{"formula": "Cu2HgSiS4", "sg": "Pmn21, #31", "xc": "hybrid DFT (HSE06)", "calculated maximum gap around the Fermi energy [eV]": 1.687, "calculated ε(lowest unoccupied) − ε(highest occupied) [eV]": 1.687}
{"formula": "PuBr3", "sg": "P63/m, #176", "observed": "PuBr3 (Cmcm): density 6.83 g/cm³", "xc": "DFT-PBEsol", "unit-cell parameter a [Å]": 7.792, "c lattice constant [Å]": 4.270, "volumetric mass density [g/cm³]": 7.156, "mean nearest-neighbor separation [Å]": 2.974, "average distance from Pu to its 9 nearest neighbors [Å]": 3.009}
{"formula": "Hf4PtAu7Al4", "sg": "Imm2, #44", "case": "intermediate pair configuration", "xc": "DFT (r2SCAN)", "remark": "doubtful", "binding energy E_b of the defect pair (negative for attraction) [eV]": 0.172}
{"formula": "SiTe2", "sg": "P21/c, #14", "case": "2D slab, 1 layer thick", "xc": "rVV10", "VBM depth below vacuum [eV]": 5.14}